First-principles data

compound; space group; method; result
rhombohedral Sc2PS; R-3m; r2SCAN; "density 3.47 g cm⁻³; energy of cohesion 5.56 eV/atom; total DOS at the Fermi energy 0.365 per eV per atom"
CeAg2In; Fm-3m; r2SCAN; "density 8.60 g cm⁻³; energy relative to competing phases 8 meV/atom; energy of cohesion 3.39 eV/atom; total DOS at the Fermi energy 0.43 per eV per atom"
CaTi2O5; Pbam; r2SCAN; "density 3.80 g cm⁻³; energy relative to competing phases -7 meV/atom; energy of cohesion 6.62 eV/atom"
rhombohedral BiErO3; R3c; r2SCAN+rVV10; density 9.31 g cm⁻³